First-principles data

GGA-PBEsol run on MnTiVO4 (space group Cm) (remark: not the ground state) finished: volume = 10.2 Å³ per atom
r²SCAN run on Pt4NiCu5 (space group P4/mmm) finished: volume = 13.0 Å³ per atom